Calculated properties

B2GP-PLYP-D3(BJ)//ωB97X-D3(BJ) gives the gas-phase dissociation SnMe2(OH) → SnMe2 + OH (remark: not checked against measurements) a bond dissociation energy at 0 K of 2.79 eV.

ωB97M-V//ωB97X-D3(BJ) predicts that the gas-phase dissociation RhCl(CO)2 → Rh(CO)2 + Cl (remark: not checked against measurements) has a bond dissociation energy at 0 K of 3.67 eV.

PBE0-D3(BJ)//ωB97X-D3(BJ) gives the gas-phase dissociation Ga(O)Me → GaMe + O (remark: not checked against measurements) a bond dissociation energy at 0 K of 4.26 eV.

B2GP-PLYP-D3(BJ)//ωB97X-D3(BJ) predicts that the gas-phase dissociation C2H5 → CH3 + CH2 (parent molecule: ethyl radical) (remark: not checked against measurements) has a bond dissociation energy at 0 K of 4.18 eV.

ωB97M-V//ωB97X-D3(BJ) predicts that the removal of one sulfur atom from an isolated MoOS2 molecule to leave MoOS (remark: not checked against measurements) has a bond dissociation energy at 0 K of 3.97 eV.

PBE0-D3(BJ)//ωB97X-D3(BJ) gives the gas-phase dissociation TiMeCl → TiMe + Cl (remark: not checked against measurements) a bond dissociation energy at 0 K of 4.87 eV.

CCSD(T)//ωB97X-D3(BJ) gives the gas-phase dissociation ZnH(OEt) → Zn(OEt) + H (remark: not checked against measurements) a bond dissociation energy at 0 K of 3.47 eV.

ωB97M-V//ωB97X-D3(BJ) predicts that the removal of one fluorine atom from an isolated GeHF2Cl molecule to leave GeHFCl (remark: not checked against measurements) has a bond dissociation energy at 0 K of 5.34 eV.

B2GP-PLYP-D3(BJ)//ωB97X-D3(BJ) gives the gas-phase dissociation BF(NH2)2 → BF(NH2) + NH2 (remark: not checked against measurements) a bond dissociation energy at 0 K of 5.50 eV.

r2SCAN-D4//ωB97X-D3(BJ) gives the gas-phase dissociation SO2Br2 → SOBr2 + O (remark: not checked against measurements) a bond dissociation energy at 0 K of 4.03 eV.

ωB97M-V//ωB97X-D3(BJ) predicts that the gas-phase dissociation LaMe → La + CH3 (remark: not checked against measurements; an atom's spin-orbit lowering may be too small) has a bond dissociation energy at 0 K of 2.67 eV.

CCSD(T)//ωB97X-D3(BJ) predicts that the removal of one hydrogen atom from an isolated W(O)H2 molecule to leave W(O)H (remark: not checked against measurements; some of this molecule's thresholds have a large triples correction) has a bond dissociation energy at 0 K of 3.31 eV.

r2SCAN-D4//ωB97X-D3(BJ) predicts that the gas-phase dissociation GaCl2(NEtMe) → GaCl(NEtMe) + Cl (remark: not checked against measurements) has a bond dissociation energy at 0 K of 4.27 eV.

CCSD(T)//ωB97X-D3(BJ) gives the gas-phase dissociation Ti(NEtMe) → Ti + NEtMe (remark: not checked against measurements; a ground state's spin is unsure) a bond dissociation energy at 0 K of 2.83 eV.

r2SCAN-D4//ωB97X-D3(BJ) predicts that the gas-phase dissociation IrCp(CO)(py) → Ir(CO)(py) + Cp (py: pyridine) (remark: not checked against measurements) has a bond dissociation energy at 0 K of 3.04 eV.

PBE0-D3(BJ)//ωB97X-D3(BJ) predicts that the gas-phase dissociation IrCp(CO)(SMe2) → Ir(CO)(SMe2) + Cp (remark: not checked against measurements) has a bond dissociation energy at 0 K of 3.57 eV.

B2GP-PLYP-D3(BJ)//ωB97X-D3(BJ) gives the gas-phase dissociation Ru(EtCp)Me(CO)2 → RuMe(CO)2 + EtCp (remark: not checked against measurements) a bond dissociation energy at 0 K of 4.66 eV.

ωB97M-V//ωB97X-D3(BJ) gives the gas-phase dissociation NiCl2(NMe3) → NiCl2 + NMe3 (remark: not checked against measurements) a bond dissociation energy at 0 K of 1.38 eV.

ωB97M-V//ωB97X-D3(BJ) gives the gas-phase dissociation Rh(acac)(C2H4)2 → Rh(C2H4)2 + acac (acac: acetylacetonato) (remark: not checked against measurements) a bond dissociation energy at 0 K of 3.62 eV.

PBE0-D3(BJ)//ωB97X-D3(BJ) predicts that the gas-phase dissociation AlCl2(NEt2) → AlCl(NEt2) + Cl (remark: not checked against measurements) has a bond dissociation energy at 0 K of 4.96 eV.

r2SCAN-D4//ωB97X-D3(BJ) predicts that the gas-phase dissociation BeF2 → BeF + F (remark: not checked against measurements) has a bond dissociation energy at 0 K of 6.97 eV.

CCSD(T)//ωB97X-D3(BJ) predicts that the gas-phase dissociation Te(NH2)(NEtMe) → Te(NH2) + NEtMe (remark: not checked against measurements) has a bond dissociation energy at 0 K of 1.91 eV.

PBE0-D3(BJ)//ωB97X-D3(BJ) predicts that the removal of one oxygen atom from an isolated RuOBr2 molecule to leave RuBr2 (remark: not checked against measurements; a ground state's spin is unsure) has a bond dissociation energy at 0 K of 4.11 eV.

r2SCAN-D4//ωB97X-D3(BJ) gives the removal of one chlorine atom from an isolated ReO2Cl2 molecule to leave ReO2Cl (remark: not checked against measurements) a bond dissociation energy at 0 K of 3.48 eV.

r2SCAN-D4//ωB97X-D3(BJ) gives the gas-phase dissociation Ni(CO)2(py) → Ni(CO)(py) + CO (py: pyridine) (remark: not checked against measurements) a bond dissociation energy at 0 K of 1.57 eV.

ωB97M-V//ωB97X-D3(BJ) gives the removal of one bromine atom from an isolated GeBrI3 molecule to leave GeI3 (remark: not checked against measurements) a bond dissociation energy at 0 K of 2.85 eV.

r2SCAN-D4//ωB97X-D3(BJ) gives the gas-phase dissociation P(vinyl) → P + C2H3 (remark: not checked against measurements) a bond dissociation energy at 0 K of 3.48 eV.

B2GP-PLYP-D3(BJ)//ωB97X-D3(BJ) predicts that the removal of one iodine atom from an isolated ReI5 molecule to leave ReI4 (remark: not checked against measurements) has a bond dissociation energy at 0 K of 1.86 eV.

ωB97M-V//ωB97X-D3(BJ) predicts that the gas-phase dissociation ZnPh → Zn + Ph (remark: not checked against measurements) has a bond dissociation energy at 0 K of 1.03 eV.

PBE0-D3(BJ)//ωB97X-D3(BJ) gives the gas-phase dissociation [AlMe2Cl]2 → AlMe2Cl + AlMe2Cl (remark: not checked against measurements) a bond dissociation energy at 0 K of 1.35 eV.

r2SCAN-D4//ωB97X-D3(BJ) predicts that the gas-phase dissociation In(CH2SiMe3)Cl2 → InCl2 + CH2SiMe3 (remark: not checked against measurements) has a bond dissociation energy at 0 K of 2.50 eV.

PBE0-D3(BJ)//ωB97X-D3(BJ) predicts that the removal of one chlorine atom from an isolated AlCl(NH3) molecule to leave Al(NH3) (remark: not checked against measurements; a structure keeps a stray imaginary mode) has a bond dissociation energy at 0 K of 5.04 eV.